Calculated properties

- BAsSe3 (P21/c): r2SCAN+rVV10 E_f -0.1 eV atom⁻¹
- AsS3 (C2): r2SCAN+rVV10 E_f 0.0 eV atom⁻¹
- ordered Mg0.5Hg0.5O (R-3m): HSEsol magnetic moment 0.0 μ_B/atom
- CsTh6Al7Ge2Si9 (P-6m2): DFT-r2SCAN surface energy of the most stable facet and termination 0.36 J/m2, work function ϕ of the energetically favoured termination of the easiest-to-form crystal face 1.19 eV
- Zn2GaO2N (Cmc21), (010) surface: DFT-r2SCAN (remark: on (010), O next to Zn, H to O) r2SCAN activation energy for dissociation of adsorbed H2O 0.20 eV, DFT-r2SCAN energy of side-by-side H2O dissociation products -1.39 eV
- Ca2CuAsTe (P63/mmc): r2SCAN+rVV10 incompressibility 58 GPa
- Ag11Sb (C2/m), (001) facet, slab: large: DFT-r2SCAN Ead of S using r²SCAN 0.21 eV
- BiScHfGeSe6 (Pmn21): r2SCAN+D4 crystal density 6.13 g/cm³, energy above the lowest-energy combination of other phases 25 meV per atom
- Y2Sc3Ru4 (I4/mmm): DFT-r2SCAN E_f -0.5 eV atom⁻¹
- wolframite-type zinc tungsten oxide: DD-r2SCANH with spin-orbit coupling lowest direct band-to-band transition energy minus band gap in DD-r2SCANH 0.04 eV
- V2O5 (C2/m): DFT-r2SCAN crystal density 3.38 g/cm³, energy above the lowest-energy combination of other phases 13 meV per atom, cohesive energy 5.83 eV atom⁻¹; vs measured: V2O5 (Pmmn): density = 3.357 g/cm³, cohesive energy = 5.6292 eV per atom (0 K)
- Ba2NdN2 (Immm): r2SCAN+rVV10 incompressibility 50 GPa
- Sc4SeS4 (C2/m), (31-2) facet: DFT-r2SCAN r2SCAN energy change on adsorption of NH3 without dissociation -1.09 eV
- MgHf2N3 (Immm), element: N: r2SCAN, initial state alone mean initial-state EB(N 1s) 396.88 eV, range of initial-state N 1s binding energies across sites 0.14 eV
- ordered GaTe0.5Se0.5 (R3m), (01-15) facet: r2SCAN+rVV10 (remark: may be polar) surface formation energy 0.6 J/m2
- NdGeSbO6 (P312): DFT-r2SCAN E_f -2.3 eV atom⁻¹
- Li2Sr2Mg2SiTeSe2 (P-3m1): DFT-r2SCAN magnetic moment 0.0 μ_B/atom
- Pr12In5As9 (P31m): r2SCAN+rVV10 incompressibility 68 GPa
- thorium oxide sulfide (P213): r2SCAN+rVV10 E_f -3.3 eV atom⁻¹
- AgCd2GaTe4 (I-42m): HSE06 with spin-orbit coupling calculated band gap Eg 1.1 eV
- CrIn2SnAs4 (I-42m): HSE06+D3 (remark: the magnetic order is undecided) magnetic moment 0.5 μ_B/atom
- K3AsTe3 (P213): DFT-HSE06 calculated band gap Eg 2.2 eV
- BaSrSF2 (I4mm): DFT-r2SCAN crystal density 4.60 g/cm³, energy above the lowest-energy combination of other phases 95 meV per atom, cohesive energy 5.12 eV atom⁻¹
- Ta2Si2C5 (P-3m1): DFT-r2SCAN incompressibility 258 GPa